Calculated properties

Ca<sub>2</sub>PF in Pmmn, +2% biaxial strain in the (001) plane by PBEsol (remark: without LO-TO splitting) => highest-frequency Γ mode without LO–TO splitting 325 cm-1
InGaBAlP<sub>4</sub> in Pm by HSE06 (remark: without LO-TO splitting) => highest-frequency Γ mode without LO–TO splitting 639 cm-1
Cd3MgS3Te in P3m1 by PET-OMAD-S (machine-learned potential) (remark: without LO-TO splitting) => highest-frequency Γ mode without LO–TO splitting 342 cm-1
LiAgGa<sub>2</sub>S<sub>4</sub> in I-42m, +2.4% biaxial strain in the (001) plane by PBEsol (remark: without LO-TO splitting) => highest-frequency Γ mode without LO–TO splitting 400 cm-1
Ti<sub>3</sub>NbC<sub>2</sub>N<sub>2</sub> in P4mm by PET-OMAD-S (machine-learned potential) (remark: without LO-TO splitting) => highest-frequency Γ mode without LO–TO splitting 664 cm-1
BaCaF4 in I41/amd by PBEsol (remark: without LO-TO splitting) => highest-frequency Γ mode without LO–TO splitting 356 cm-1
Sn<sub>3</sub>PtS<sub>6</sub>Se<sub>2</sub> in P3m1 by rVV10 (remark: without LO-TO splitting) => highest-frequency Γ mode without LO–TO splitting 325 cm-1
V<sub>2</sub>Ru<sub>3</sub>Zn in P4/mmm, -1.6% uniaxial strain along [001] by r2SCAN (remark: without LO-TO splitting) => highest-frequency Γ mode without LO–TO splitting 327 cm-1
Ni<sub>2</sub>AuGa in Cmmm by r2SCAN (remark: without LO-TO splitting) => highest-frequency Γ mode without LO–TO splitting 260 cm-1
LiZrRhPb in F-43m by r2SCAN (remark: without LO-TO splitting) => highest-frequency Γ mode without LO–TO splitting 362 cm-1
BeHgMnTe3 in Imm2 by MACE-MPA-0 (machine-learned potential) (remark: not the ground state; without LO-TO splitting) => highest-frequency Γ mode without LO–TO splitting 444 cm-1
Sb<sub>4</sub>Se<sub>3</sub> in R-3m, -1% uniaxial strain along [1-100] by optPBE-vdW (remark: without LO-TO splitting) => highest-frequency Γ mode without LO–TO splitting 188 cm-1